Computed values

HT-clinoenstatite magnesium metasilicate
functional: HSE06
E<sub>form</sub>: -2.92 eV per atom
experimental value: MgSiO3 (I): formation enthalpy = -1548.9 kJ/mol (298.15 K, HF solution calorimetry)

CuBe2 (Fd-3m)
functional: PBE
E<sub>form</sub>: -0.14 eV per atom

CuHgO<sub>2</sub> (C2/m, no. 12)
functional: r2SCAN+rVV10
E<sub>form</sub>: -0.59 eV per atom

P (Pm-3m)
functional: PBE
E<sub>form</sub>: 0.09 eV per atom
experimental value: P (red): formation enthalpy = -18.4 kJ/mol (298 K, relative to white phosphorus)

Zn4AlP (F-43m)
functional: LDA
E<sub>form</sub>: 0.61 eV per atom

Sc6TeO12 (R-3)
functional: r2SCAN
E<sub>form</sub>: -3.33 eV per atom

NaCu<sub>2</sub>CmF<sub>8</sub> (I422, no. 97)
functional: r2SCAN
E<sub>form</sub>: -2.85 eV per atom

Ca<sub>3</sub>Fe<sub>2</sub>O<sub>5</sub> (P1, no. 1)
functional: r2SCAN+U
E<sub>form</sub>: -2.52 eV per atom

InI (indium(I) iodide) (Pm-3m, no. 221)
functional: HSEsol
E<sub>form</sub>: -0.43 eV per atom
experimental value: InI (Cmcm): formation enthalpy = -27.8 kcal/mol (298 K)

Cu3TiO4 (Pnnm)
functional: r2SCAN
E<sub>form</sub>: -1.60 eV per atom

Pr<sub>2</sub>MgGe<sub>2</sub> (P4/mbm, no. 127)
functional: PBE
E<sub>form</sub>: -0.75 eV per atom

pyrite-type osmium ditelluride
functional: r2SCAN
E<sub>form</sub>: -0.13 eV per atom